First-principles data

Task: estimate the r²SCAN result for monoclinic gallium metaphosphate [Cc].
Answer: rate of change of the band gap with pressure 79.4 meV/GPa, calculated band gap volume deformation potential -5.35 eV, calculated hydrostatic deformation potential of the lowest direct gap (dE/d ln V) -4.29 eV and bulk modulus −V(∂P/∂V) 67.5 GPa

Task: estimate the r²SCAN result for UReB3 [P63/mmc].
Answer: g(EF) 0.47 per eV per atom